Simulation summary

We ran r²SCAN + spin-orbit coupling on ordered Mg0.125Cd0.875O (space group P3m1, trigonal) (remark: The undoped crystal's own electrons and holes change the coefficient by 10 μV/K or more up to 10¹⁹ per cm³ at 600 K and up to 10²⁰ at 900 K, and the second set's often at heavier doping and lower temperature too. Those values, of which some even have their sign reversed, hang on the gap, and on giving electrons and holes the same relaxation time. r2SCAN usually makes a gap too narrow. HSE06 gives these bands a gap of 1.45 eV) and found that its undoped electrical conductivity over relaxation time at room temperature is 0.00016 ×10¹⁸ per Ω m s, its undoped electrical conductivity over relaxation time at 600 K is 0.057 ×10¹⁸ per Ω m s and its undoped electrical conductivity over relaxation time at 900 K is 0.49 ×10¹⁸ per Ω m s.
When RuSi2 (space group Cmce, orthorhombic) is calculated with HSE06 + spin-orbit coupling, the undoped electrical conductivity over relaxation time at 600 K is 6.2e-05 ×10¹⁸ per Ω m s and the undoped electrical conductivity over relaxation time at 900 K is 0.0054 ×10¹⁸ per Ω m s.
We ran r²SCAN + spin-orbit coupling on YMoN3 (space group P21/m) and found that its undoped electrical conductivity over relaxation time at 900 K is 0.00078 ×10¹⁸ per Ω m s.
When CaCuAs (space group P63/mmc, hexagonal) is calculated with HSE06 + spin-orbit coupling, the undoped electrical conductivity over relaxation time at room temperature is 0.00033 ×10¹⁸ per Ω m s, the undoped electrical conductivity over relaxation time at 600 K is 0.088 ×10¹⁸ per Ω m s and the undoped electrical conductivity over relaxation time at 900 K is 0.77 ×10¹⁸ per Ω m s.
We ran r²SCAN + spin-orbit coupling on ordered Sc2Se2.5S0.5 (space group C2/m, monoclinic) (remark: The undoped crystal's own electrons and holes change the coefficient by 10 μV/K or more up to 10²⁰ per cm³ at 300 K, up to 10²⁰ at 600 K and up to 10²¹ at 900 K, and the second set's often at heavier doping and lower temperature too. Those values, of which some even have their sign reversed, hang on the overlap, and on giving electrons and holes the same relaxation time. r2SCAN can close a real gap. HSE06 gives these bands a gap of 0.40 eV) and found that its undoped σ/τ along the least conducting axis at room temperature is 2.2 ×10¹⁸ per Ω m s, its undoped σ/τ along the least conducting axis at 600 K is 3.3 ×10¹⁸ per Ω m s and its undoped σ/τ along the least conducting axis at 900 K is 4.1 ×10¹⁸ per Ω m s.
When ordered Mg0.4Cd0.6Te0.2S0.8 (space group I-4m2, tetragonal) is calculated with HSE06 + spin-orbit coupling, the undoped electrical conductivity over relaxation time at 900 K is 0.00021 ×10¹⁸ per Ω m s.
When Ca5As4 (space group Cmce, orthorhombic) is calculated with r²SCAN + spin-orbit coupling (remark: The undoped crystal's own electrons and holes change the coefficient by 10 μV/K or more up to 10¹⁹ per cm³ at 600 K and up to 10²⁰ at 900 K, and the second set's often at heavier doping and lower temperature too. Those values, of which some even have their sign reversed, hang on the gap, and on giving electrons and holes the same relaxation time. r2SCAN usually makes a gap too narrow. HSE06 gives these bands a gap of 0.80 eV), the σa/τ (undoped, 300 K) is 9e-05 ×10¹⁸ per Ω m s, the σa/τ (undoped, 600 K) is 0.017 ×10¹⁸ per Ω m s, the σa/τ (undoped, 900 K) is 0.097 ×10¹⁸ per Ω m s, the relaxation-time-normalized electrical conductivity of the undoped crystal parallel to the b axis at room temperature is 0.00066 ×10¹⁸ per Ω m s, the relaxation-time-normalized electrical conductivity of the undoped crystal parallel to the b axis at 600 K is 0.18 ×10¹⁸ per Ω m s and the relaxation-time-normalized electrical conductivity of the undoped crystal parallel to the b axis at 900 K is 1.3 ×10¹⁸ per Ω m s.
When BeSiAsP (space group Cc) is calculated with HSE06 + spin-orbit coupling, the undoped electrical conductivity over relaxation time along the best-conducting direction at 900 K is 0.00042 ×10¹⁸ per Ω m s, the electrical conductivity divided by relaxation time (undoped, second-best conducting axis, 900 K) is 0.00036 ×10¹⁸ per Ω m s and the undoped σ/τ along the least conducting axis at 900 K is 0.00030 ×10¹⁸ per Ω m s.
We ran r²SCAN + spin-orbit coupling on PtGe2Te2Se2 (space group C2/m, monoclinic) (remark: The undoped crystal's own electrons and holes change the coefficient by 10 μV/K or more up to 10¹⁸ per cm³ at 300 K, up to 10¹⁹ at 600 K and up to 10²⁰ at 900 K, and the second set's often at heavier doping and lower temperature too. Those values, of which some even have their sign reversed, hang on the gap, and on giving electrons and holes the same relaxation time. r2SCAN usually makes a gap too narrow. HSE06 gives these bands a gap of 0.40 eV) and found that its undoped σ/τ along the least conducting axis at room temperature is 0.057 ×10¹⁸ per Ω m s, its undoped σ/τ along the least conducting axis at 600 K is 0.74 ×10¹⁸ per Ω m s and its undoped σ/τ along the least conducting axis at 900 K is 2.9 ×10¹⁸ per Ω m s.
When Sr2Sb2O2Te3 (space group C2/m, monoclinic) is calculated with r²SCAN + spin-orbit coupling (remark: The undoped crystal's own electrons and holes change the coefficient by 10 μV/K or more up to 10¹⁹ per cm³ at 600 K and up to 10¹⁹ at 900 K, and the second set's often at heavier doping and lower temperature too. Those values hang on the gap, and on giving electrons and holes the same relaxation time. r2SCAN usually makes a gap too narrow. HSE06 gives these bands a gap of 0.53 eV), the undoped electrical conductivity over relaxation time at room temperature is 0.0046 ×10¹⁸ per Ω m s, the undoped electrical conductivity over relaxation time at 600 K is 0.31 ×10¹⁸ per Ω m s and the undoped electrical conductivity over relaxation time at 900 K is 1.7 ×10¹⁸ per Ω m s.
When NaPd3Si2 (space group Imm2, orthorhombic) is calculated with HSE06 + spin-orbit coupling, the σa/τ (undoped, 300 K) is 200 ×10¹⁸ per Ω m s, the σa/τ (undoped, 600 K) is 200 ×10¹⁸ per Ω m s, the σa/τ (undoped, 900 K) is 190 ×10¹⁸ per Ω m s, the relaxation-time-normalized electrical conductivity of the undoped crystal parallel to the b axis at room temperature is 240 ×10¹⁸ per Ω m s, the relaxation-time-normalized electrical conductivity of the undoped crystal parallel to the b axis at 600 K is 240 ×10¹⁸ per Ω m s and the relaxation-time-normalized electrical conductivity of the undoped crystal parallel to the b axis at 900 K is 240 ×10¹⁸ per Ω m s.
When Au3SbS3 (space group R3c) is calculated with HSE06 + spin-orbit coupling, the σa/τ (undoped, 900 K) is 5.2e-05 ×10¹⁸ per Ω m s and the ratio of c-axis electrical conductivity to relaxation time at 900 K without doping is 6.2e-05 ×10¹⁸ per Ω m s.